First-principles data

* Cd6Hg2SeSTe6 (space group R3m): PBEsol+D3(BJ) (remark: doubtful: it includes the strain energy of another functional's geometry) energy relative to the composition-weighted average of Cd₃HgSeTe₃ and Cd₃HgSTe₃ in their R3m forms 0.711 meV per atom